Task: estimate the HSE06 with spin–orbit coupling result for electrons as charge carriers in monoclinic BiP<sub>5</sub> in P2<sub>1</sub>/m.
Answer: Seebeck coefficient at 300 K (doping 1e+18 per cm³) -22 μV/K, Seebeck coefficient at 300 K (doping 1e+19 per cm³) -30 μV/K, Seebeck coefficient at 300 K (doping 1e+20 per cm³) -66 μV/K and Seebeck coefficient at 300 K (doping 1e+21 per cm³) -33 μV/K

Q: What does r2SCAN+rVV10 and r2SCAN give for In3AsSe3 in Pmn21?
A: The largest longitudinal e is 0.28 C/m², the largest longitudinal d is 6.7 pC/N, the largest shear d is 15.0 pC/N, the size of hydrostatic d is 1.3 pC/N, the largest longitudinal g is 68.4 mV m/N and the largest thickness coupling k2 is 1.3 %.